Simulation summary

CaCTeO5 (space group Pbca); r²SCAN+rVV10; shear modulus G 34 GPa; modulus of elasticity 88 GPa
Zr5Ru19P12 (space group P-62m), (10-10) surface; DFT-r2SCAN; adsorption energy E_ads of H at the r2SCAN level -1.25 eV
DyNiSi (space group Pnma); DFT-r2SCAN; formation energy E_f of the most favorable swap defect between two different elements 1.46 eV
Na2Sb3Te6(001) (space group C2/m, No. 12); r²SCAN+rVV10; surface energy 0.34 J m-2
Cu3Li2Si(0001) (space group R-3m, No. 166), slab: large; RPBE; DFT-RPBE adsorption energy E_ads of H -0.251 eV
strontium cobalt vanadate (SrCo2V2O8) (space group I41/acd, No. 142); r²SCAN+U; site magnetic moment (max.) 2.58 μ_B; saturation magnetic polarisation Js 0.00 T; E(lowest non-FM order) − E(FM) -14 meV per magnetic atom
Hf2LiN3 (space group Immm, No. 71); DFT-r2SCAN; volume 11.3 Å³ per atom
Al3Fe4Mn (space group P4/mmm, No. 123); DFT-r2SCAN; average vacancy-set energy 1.41 eV
TiHf2O6 (space group P42/mnm, No. 136); the study of doping limits (r²SCAN, against HSE06's band edges); n-type doping limit below the conduction band minimum 0.09 eV; p-type Fermi level limit above Ev 1.26 eV
Ta3Ti2B6(111) (space group Amm2, No. 38); DFT-r2SCAN; surface energy 3.38 J m-2
BaGe6(110) (space group Cmcm, No. 63); DFT-r2SCAN; electron work function 3.87 eV
Zn2CdO3(310) (space group Cmc21, No. 36); r²SCAN+rVV10; surface energy 1.21 J m-2
In3CuLa2 (space group P3m1, No. 156); DFT-r2SCAN; shear modulus G 36 GPa; modulus of elasticity 90 GPa
Mo2RhB2 (space group Pnnm), (120) surface; DFT-r2SCAN; surface energy 3.05 J m-2
Ga8SbAs7 (space group F-43m, No. 216); DFT-HSE06; computed bandgap energy 0.93 eV
HgPb2O2I2 (space group C2/m, No. 12); DFT-HSE06; computed direct gap Eg^dir 2.86 eV
BeSnP2 (space group I-42d); a search for surface states (r²SCAN) (remark: may differ on a face or cut of like energy); computed in-gap extent of unoccupied surface states below the bulk CBM 0.41 eV; computed in-gap extent of occupied surface states above the bulk VBM 0.00 eV; computed total in-gap energy width of surface states 0.41 eV
Ba2Mg16Ga (space group C2/m); DFT-r2SCAN; shear modulus G 25 GPa; modulus of elasticity 61 GPa
AlFe2(11-20) (space group P-3m1, No. 164); DFT-r2SCAN; surface energy 2.25 J m-2
Zn2CaSe3 (space group Cc, No. 9); r²SCAN+rVV10; net magnetization 0.00 Bohr magnetons per atom
Hf6C5O(111) (space group C2/m, No. 12), sites: 1; RPA, on RPBE's structures; E_ads(F) from the RPA -2.69 eV
AlI3Cl6 (space group P-1, No. 2); PBE0; Eg (PBE0) 3.21 eV
GaZn2O2N (space group Cmc21, No. 36); DFT-r2SCAN; r2SCAN electronic dielectric constant 4.70
Al5ZnHf2 (space group Pbam, No. 55); DFT-r2SCAN; shear modulus G 81 GPa; modulus of elasticity 196 GPa